compound & theory & remark & result \\
\hline
the gas-phase reaction BHBr2 → BBr2 + H & ωB97M(2)//PBE0-D3(BJ) & not checked against measurements & bond dissociation enthalpy at 298 K 435.6 kJ/mol \\
gas-phase reaction ZrCl(NH2)3 → Zr(NH2)3 + Cl & PBE0-D3(BJ) & not checked against measurements & bond dissociation enthalpy at 298 K 502.6 kJ/mol; entropy of reaction at 298 K and 1 bar 130 J/(mol K) \\
gas-phase reaction In(nPr)3 → In(nPr)2 + nPr & PBE0-D3(BJ) & not checked against measurements & bond dissociation enthalpy at 298 K 235.7 kJ/mol; entropy of reaction at 298 K and 1 bar 208 J/(mol K) \\
gas-phase reaction SeH(NEt2) → SeH + NEt2 & ωB97M(2)//PBE0-D3(BJ) & not checked against measurements & bond dissociation enthalpy at 298 K 207.2 kJ/mol \\
gas-phase reaction SbCl2 → SbCl + Cl & ωB97M-V//PBE0-D3(BJ) & - & bond dissociation enthalpy at 298 K 316.4 kJ/mol; reaction Gibbs free energy at 298 K and 1 bar 285 kJ/mol; reaction Gibbs free energy at 500 K and 1 bar 263 kJ/mol; reaction Gibbs free energy at 700 K and 1 bar 240 kJ/mol \\
the gas-phase reaction GaH2I → GaH2 + I & PBE0-D3(BJ) & not checked against measurements & bond dissociation enthalpy at 298 K 316.5 kJ/mol; entropy of reaction at 298 K and 1 bar 122 J/(mol K) \\
the gas-phase reaction MoCl(OiPr)4 → Mo(OiPr)4 + Cl & r2SCAN-D4//PBE0-D3(BJ) & a ground state's spin is unsure & bond dissociation enthalpy at 298 K 357.7 kJ/mol \\
gas-phase reaction GaH3(SMe2) → GaH3 + Me2S & ωB97M-V//PBE0-D3(BJ) & this method missed its lab check & bond dissociation enthalpy at 298 K 71.2 kJ/mol; reaction Gibbs free energy at 298 K and 1 bar 32 kJ/mol; reaction Gibbs free energy at 500 K and 1 bar 5 kJ/mol; reaction Gibbs free energy at 700 K and 1 bar -21 kJ/mol \\
gas-phase reaction NbFCl4 → NbCl4 + F & PBE0-D3(BJ) & not checked against measurements & bond dissociation enthalpy at 298 K 428.8 kJ/mol; entropy of reaction at 298 K and 1 bar 146 J/(mol K) \\
the gas-phase reaction HfBr2 → HfBr + Br & PBE0-D3(BJ) & not checked against measurements; spin-orbit coupling is treated only roughly & bond dissociation enthalpy at 298 K 454.3 kJ/mol; entropy of reaction at 298 K and 1 bar 121 J/(mol K) \\
gas-phase reaction CoCl → Co + Cl & ωB97M(2)//PBE0-D3(BJ) & - & bond dissociation enthalpy at 298 K 361.0 kJ/mol \\
gas-phase reaction TeBr → Te + Br & r2SCAN-D4//PBE0-D3(BJ) & spin-orbit coupling is treated only roughly & bond dissociation enthalpy at 298 K 229.2 kJ/mol \\